{"formula": "KSc3Cr2O8(OH)6", "sg": "R-3m, rhombohedral", "xc": "r2SCAN", "hydrogen electric field gradient (Vzz) [×10²¹ V/m²]": 3.94, "H quadrupolar asymmetry parameter ηQ": 0.04, "magnitude of the H quadrupole coupling constant [MHz]": 0.273, "H NQR frequency ν_NQR (highest line) [MHz]": 0.207}
{"formula": "BaMgRu2O8", "sg": "P-3, trigonal", "xc": "r2SCAN", "barium electric field gradient (Vzz) [×10²¹ V/m²]": -10.8, "Ba quadrupolar asymmetry parameter ηQ": 0.00, "magnitude of the Ba quadrupole coupling constant [MHz]": 61.9, "Ba NQR frequency ν_NQR (highest line) [MHz]": 31.0, "magnesium electric field gradient (Vzz) [×10²¹ V/m²]": -0.50, "Mg quadrupolar asymmetry parameter ηQ": 0.00}
{"formula": "BaNiCr2O8", "sg": "R-3", "xc": "r2SCAN+U", "barium electric field gradient (Vzz) [×10²¹ V/m²]": 3.10, "Ba quadrupolar asymmetry parameter ηQ": 0.00, "magnitude of the Ba quadrupole coupling constant [MHz]": 17.7, "Ba NQR frequency ν_NQR (highest line) [MHz]": 8.84, "nickel electric field gradient (Vzz) [×10²¹ V/m²]": 0.079, "Ni quadrupolar asymmetry parameter ηQ": 0.00}
{"formula": "MgIr2In2", "sg": "Immm, orthorhombic", "xc": "r2SCAN", "magnesium electric field gradient (Vzz) [×10²¹ V/m²]": 4.19, "Mg quadrupolar asymmetry parameter ηQ": 0.78, "magnitude of the Mg quadrupole coupling constant [MHz]": 20.2, "Mg NQR frequency ν_NQR (highest line) [MHz]": 5.54, "indium electric field gradient (Vzz) [×10²¹ V/m²]": -10.3, "In quadrupolar asymmetry parameter ηQ": 0.18}
{"formula": "Tl2UPu2Se6", "sg": "C2/m, monoclinic", "xc": "r2SCAN+rVV10", "thallium electric field gradient (Vzz) [×10²¹ V/m²]": -5.09, "Tl quadrupolar asymmetry parameter ηQ": 0.09}
{"formula": "Hf3Ni2Ge3", "sg": "Cmcm, orthorhombic", "xc": "r2SCAN", "nickel electric field gradient (Vzz) [×10²¹ V/m²]": 1.38, "Ni quadrupolar asymmetry parameter ηQ": 0.35, "magnitude of the Ni quadrupole coupling constant [MHz]": 5.42, "Ni NQR frequency ν_NQR (highest line) [MHz]": 2.77}
{"formula": "RbSe6", "sg": "C2/c, monoclinic", "xc": "r2SCAN+rVV10", "rubidium electric field gradient (Vzz) [×10²¹ V/m²]": -2.31, "Rb quadrupolar asymmetry parameter ηQ": 0.22, "magnitude of the Rb quadrupole coupling constant [MHz]": 7.44, "Rb NQR frequency ν_NQR (highest line) [MHz]": 3.75}
{"formula": "CaBi2F8", "sg": "I4/mmm, tetragonal", "xc": "r2SCAN", "calcium electric field gradient (Vzz) [×10²¹ V/m²]": -1.31, "Ca quadrupolar asymmetry parameter ηQ": 0.00, "magnitude of the Ca quadrupole coupling constant [MHz]": 1.29, "Ca NQR frequency ν_NQR (highest line) [MHz]": 0.277, "bismuth electric field gradient (Vzz) [×10²¹ V/m²]": 7.62, "Bi quadrupolar asymmetry parameter ηQ": 0.00}
{"formula": "TlMnSe2", "sg": "R-3m", "xc": "r2SCAN", "thallium electric field gradient (Vzz) [×10²¹ V/m²]": -8.97, "Tl quadrupolar asymmetry parameter ηQ": 0.00, "manganese electric field gradient (Vzz) [×10²¹ V/m²]": 0.65, "Mn quadrupolar asymmetry parameter ηQ": 0.00, "magnitude of the Mn quadrupole coupling constant [MHz]": 5.20, "Mn NQR frequency ν_NQR (highest line) [MHz]": 1.56}
{"formula": "Ta4NiGa", "sg": "I422, tetragonal", "xc": "r2SCAN", "tantalum electric field gradient (Vzz) [×10²¹ V/m²]": -8.44, "Ta quadrupolar asymmetry parameter ηQ": 0.59, "magnitude of the Ta quadrupole coupling constant [MHz]": 647, "Ta NQR frequency ν_NQR (highest line) [MHz]": 134, "nickel electric field gradient (Vzz) [×10²¹ V/m²]": 2.95, "Ni quadrupolar asymmetry parameter ηQ": 0.00}
{"formula": "NiCl6F2", "sg": "C2/m, monoclinic", "xc": "r2SCAN+U+rVV10", "nickel electric field gradient (Vzz) [×10²¹ V/m²]": 3.57, "Ni quadrupolar asymmetry parameter ηQ": 0.10, "magnitude of the Ni quadrupole coupling constant [MHz]": 14.0, "Ni NQR frequency ν_NQR (highest line) [MHz]": 7.00, "fluorine electric field gradient (Vzz) [×10²¹ V/m²]": 10.9, "F quadrupolar asymmetry parameter ηQ": 0.79}
{"formula": "Li2CoMn(PO4)2", "sg": "P21/m, monoclinic", "xc": "r2SCAN+U", "cobalt electric field gradient (Vzz) [×10²¹ V/m²]": 8.93, "Co quadrupolar asymmetry parameter ηQ": 0.83, "magnitude of the Co quadrupole coupling constant [MHz]": 90.7, "Co NQR frequency ν_NQR (highest line) [MHz]": 18.0, "manganese electric field gradient (Vzz) [×10²¹ V/m²]": 3.20, "Mn quadrupolar asymmetry parameter ηQ": 0.37}
{"formula": "RuIn3", "sg": "P42/mnm", "xc": "r2SCAN", "ruthenium electric field gradient (Vzz) [×10²¹ V/m²]": 2.13, "Ru quadrupolar asymmetry parameter ηQ": 0.03, "magnitude of the Ru quadrupole coupling constant [MHz]": 23.7, "Ru NQR frequency ν_NQR (highest line) [MHz]": 7.10}
{"formula": "ScPtAl2", "sg": "Cmcm, orthorhombic", "xc": "r2SCAN", "scandium electric field gradient (Vzz) [×10²¹ V/m²]": -4.22, "Sc quadrupolar asymmetry parameter ηQ": 0.81, "magnitude of the Sc quadrupole coupling constant [MHz]": 22.4, "Sc NQR frequency ν_NQR (highest line) [MHz]": 4.47, "aluminum electric field gradient (Vzz) [×10²¹ V/m²]": 1.50, "Al quadrupolar asymmetry parameter ηQ": 0.13}
{"formula": "MoO2(TeO3)", "sg": "Cc, monoclinic", "xc": "r2SCAN", "molybdenum electric field gradient (Vzz) [×10²¹ V/m²]": -13.4, "Mo quadrupolar asymmetry parameter ηQ": 0.42, "magnitude of the Mo quadrupole coupling constant [MHz]": 7.11, "Mo NQR frequency ν_NQR (highest line) [MHz]": 2.07, "tellurium electric field gradient (Vzz) [×10²¹ V/m²]": -45.0, "Te quadrupolar asymmetry parameter ηQ": 0.32}
{"formula": "Na3Y3HfS8", "sg": "R-3m", "xc": "r2SCAN", "sodium electric field gradient (Vzz) [×10²¹ V/m²]": -0.22, "Na quadrupolar asymmetry parameter ηQ": 0.19, "magnitude of the Na quadrupole coupling constant [MHz]": 0.559, "Na NQR frequency ν_NQR (highest line) [MHz]": 0.281, "yttrium electric field gradient (Vzz) [×10²¹ V/m²]": 2.58, "Y quadrupolar asymmetry parameter ηQ": 0.05}